[SCAN] W2NbReS8, sheet (remark: doubtful: it includes the strain energy of another functional's geometry): mixing energy relative to isostructural WReS₄ and WNbS₄ sheets = -132.7 meV per atom